Simulation summary

- Ti8Bi (I4/mmm): r²SCAN resistivity times mean free path along worst axis 17.6 ×10⁻¹⁶ Ω m²
- Y2Co5Zn5 (Pmmm): r²SCAN resistivity times mean free path along worst axis 22.4 ×10⁻¹⁶ Ω m², spin polarisation of current 56 %
- LaRhCu4 (Cmmm): r²SCAN resistivity times mean free path along worst axis 29.6 ×10⁻¹⁶ Ω m²
- Ta5Al2Sn (Fmmm): r²SCAN resistivity times mean free path along worst axis 22.2 ×10⁻¹⁶ Ω m²